{"compound": "IrCa4O6", "space_group": "R-3c", "method": "DFT-PBEsol", "calculated maximum bandgap in the neighbourhood of the Fermi energy [eV]": 2.501, "calculated E_LUMO − E_HOMO [eV]": 0.000}
{"compound": "GaAuCa", "system": "(100)-oriented slab, ca. 8 Å thick, in the ordered crystal's own setting, outermost Ca sites occupied by Y", "method": "OFR2", "electronic DOS in a window of about ±0.2 eV centered on the Fermi energy [states/eV per atom]": 0.600}
{"compound": "Zn5Cd3Te8", "space_group": "Cm", "system": "Sb(Te) (site 6 of 8), 1 out of 24", "method": "DFT-r2SCAN", "unit-cell edge length a [angstrom]": 7.653, "lattice parameter b [angstrom]": 4.420, "c-axis lattice parameter [angstrom]": 29.38, "mean distance between the dopant and its 4 nearest neighbours [angstrom]": 2.703, "relative change in volume per atom [%]": -0.178}
{"compound": "FeWBaP2", "space_group": "I-4m2", "method": "vdW-DF2", "electronic DOS in a window of about ±0.2 eV centered on the Fermi energy [states/eV per atom]": 0.579, "near-E_F spin polarization [%]": -18.07, "largest atomic spin magnetic moment [μ_B]": 1.978}
{"compound": "ScOBr (scandium oxide bromide)", "system": "neutral V(Br) in a sheet, 24-atom host supercell", "method": "DFT-PBEsol", "remark": "doubtful", "ionisation energy [eV]": 4.1}
{"compound": "WNbS3Se", "system": "Bi(Se) in a sheet, 1 out of 6", "method": "DFT-r2SCAN", "unit-cell edge length a [angstrom]": 3.295, "lattice parameter b [angstrom]": 5.707, "distance between the outermost atomic planes [angstrom]": 3.842, "mean distance between the dopant and its 3 nearest neighbours [angstrom]": 2.960, "relative variation of the area per atom [%]": -1.032}
{"compound": "SnSTe", "space_group": "P21/c", "method": "LAK", "median energy of optical excitations [eV]": 4.748}
{"compound": "ScYSi", "space_group": "I4/mmm", "system": "(100) face, 8.3 Å thin film", "method": "DFT-r2SCAN", "calculated E_gap [eV]": 0.0}
{"compound": "B2NP", "space_group": "Pmn21", "system": "(100) face, 10.0 Å thin film", "method": "r2SCAN+D3(BJ)-ATM", "calculated smallest valence-to-conduction band gap at the same k-point [eV]": 2.083}
{"compound": "GeI2 (germanium(II) iodide)", "space_group": "P63mc", "system": "2D sheet, 1 layer thick", "method": "rev-vdW-DF2", "ionisation energy [eV]": 5.9}
{"compound": "Al2Pd8Hf", "space_group": "Immm", "system": "neutral Hf(i), 33-atom host supercell", "method": "DFT-PBEsol", "electronic DOS in a window of about ±0.4 eV centered on the Fermi energy [states/eV per atom]": 0.305}
{"compound": "Ni12PtFe2Mn", "space_group": "I4/mmm", "method": "PBEsol+DMFT", "maximum long-time d-shell magnetic moment in the paramagnetic phase [μ_B]": 3.699, "highest instantaneous on-site magnetic moment of the d electrons [μ_B]": 3.821}